Simulation summary

AlGaCu2O4 (No. 164) was studied in HSE, where its formation energy equals -1.8 eV per atom.
CdPb2TeO6 (No. 15) was studied in r²SCAN, where its formation energy equals -1.3 eV per atom.
InCdAsS (No. 29) was studied in r2SCANh, where its formation energy equals -0.6 eV per atom.
Zr3NbC4 (R-3m) was studied in r²SCAN, where its formation energy equals -0.9 eV per atom.
Within r²SCAN, ZnPt3B (No. 63) is found to have a formation energy of -0.3 eV per atom.
Al2Ti4ON (No. 164) was studied in r²SCAN, where its formation energy equals -1.4 eV per atom.
As2S3 (No. 14) was studied in HSE06+D3, where its formation energy equals -0.2 eV per atom. In experiments on As2S3 (P21/c), the formation enthalpy is -85.8 kJ/mol (α, orpiment, 298.15 K).
Within r²SCAN, In2CS (No. 122) is found to have a formation energy of 0.0 eV per atom.
HfMoRe2 (Fm-3m) was studied in r²SCAN, where its formation energy equals -0.2 eV per atom.
Within r²SCAN, LSO (Lu2SiO5) is found to have a formation energy of -3.6 eV per atom.
Within r²SCAN, PbHg2SiP4 (No. 82) is found to have a formation energy of 0.0 eV per atom.
β-KSiH3 was studied in HSE, where its formation energy equals -0.1 eV per atom.
Sc9Al3N2 (P-3m1) was studied in r²SCAN, where its formation energy equals -0.9 eV per atom.
InPS4 (No. 82) was studied in B3LYP, where its formation energy equals -0.4 eV per atom.
Within HSE, Hg(OH)F (P212121) is found to have a formation energy of -1.1 eV per atom.
Within r²SCAN, Ba2SrSeO6 (Fm-3m) is found to have a formation energy of -2.3 eV per atom.